Simulation summary

YAlSi in I41md by r2SCAN → net magnetic moment μ 0.0 μ_B/atom
LiGd2SiB3O10 in Pc by r2SCAN → net magnetic moment μ 0.0 μ_B/atom
LaBeB5 in P4mm by r2SCAN+rVV10 → net magnetic moment μ 0.0 μ_B/atom
NbMoAs2S4 in P-1 by r2SCAN → net magnetic moment μ 0.0 μ_B/atom
HfCo15Ga16 in Fm-3m by r2SCAN → net magnetic moment μ 0.1 μ_B/atom
Fe4BeSbAs in P4/mbm by r2SCAN → net magnetic moment μ 1.4 μ_B/atom
Ca7AgCu6O12Cl4 in Amm2 by r2SCAN+rVV10 → net magnetic moment μ 0.0 μ_B/atom
ordered Hg0.5Cd0.5S in P3m1 by r2SCAN+rVV10 → net magnetic moment μ 0.0 μ_B/atom
Zn5Ga3Al2As5S5 in Pmm2 by r2SCAN → net magnetic moment μ 0.0 μ_B/atom
ordered In0.75Al0.25Sb0.5As0.5 in C2 by r2SCAN+rVV10 → net magnetic moment μ 0.0 μ_B/atom
Ti2Os3Si in P63/mmc by r2SCAN → net magnetic moment μ 0.0 μ_B/atom
Th2InTe in Cmcm by r2SCAN+rVV10 → net magnetic moment μ 0.0 μ_B/atom
MAX-phase Ta2GaC by r2SCAN → net magnetic moment μ 0.0 μ_B/atom
CsNiGe2Te6 in P312 by r2SCAN+rVV10 → net magnetic moment μ 0.0 μ_B/atom
Sc5Pt26Te10 in I4 by r2SCAN → net magnetic moment μ 0.0 μ_B/atom
Zn9C8H12Cl18 in C2 by r2SCAN → net magnetic moment μ 0.0 μ_B/atom
ZrMo2N4 in Pbcn by r2SCAN → net magnetic moment μ 0.0 μ_B/atom
Ag14Co16Mn4TeO42 in P3 by r2SCAN+U+rVV10 (remark: the magnetic order is undecided) → net magnetic moment μ 0.2 μ_B/atom
BaSrNdAlSe5 in Fmmm by r2SCAN (remark: 4f moments left out) → net magnetic moment μ 0.0 μ_B/atom
La2EuZnO5 in I4/mcm by r2SCAN (remark: the magnetic order is undecided) → net magnetic moment μ 0.8 μ_B/atom
YInS3 in Pnma by r2SCAN → net magnetic moment μ 0.0 μ_B/atom
BaBe2N2 in I4/mcm by r2SCAN → net magnetic moment μ 0.0 μ_B/atom
CoAl4 in Cmmm by r2SCAN → net magnetic moment μ 0.0 μ_B/atom
ScAu2Al in P63/mmc by r2SCAN → net magnetic moment μ 0.0 μ_B/atom
NaY3GeS3 in I4132 by r2SCAN → net magnetic moment μ 0.0 μ_B/atom
Ca2Th2AsSe3 in I4/mmm by r2SCAN+rVV10 → net magnetic moment μ 0.0 μ_B/atom
SiTe2 in P63mc by r2SCAN+rVV10 → net magnetic moment μ 0.0 μ_B/atom
CaHf7O15 in P1 by r2SCAN → net magnetic moment μ 0.0 μ_B/atom
Ba3TiO5 in P4/mmm by r2SCAN → net magnetic moment μ 0.0 μ_B/atom
LaRhSi in P4/nmm by r2SCAN → net magnetic moment μ 0.0 μ_B/atom
MgHf2N2 in R-3m by r2SCAN → net magnetic moment μ 0.0 μ_B/atom
Zr6Zn7Al13 in Cmmm by r2SCAN → net magnetic moment μ 0.0 μ_B/atom